Simulation summary

HSE06 run on silicon-I, H_i-Au_Si, charge 0, spin 1, about Cs symmetry, nucleus: Si with 4 Si at 2.36 to 2.37 Å, 6.01 Å from the atom with the most spin, mean of 2 alike (remark: the ground state is unsure; the isotropic part lacks core polarization) finished: principal ²⁹Si hyperfine value (smallest in size) = -8.27 MHz, principal ²⁹Si hyperfine value (middle in size) = -8.54 MHz, principal ²⁹Si hyperfine value (largest in size) = -15.1 MHz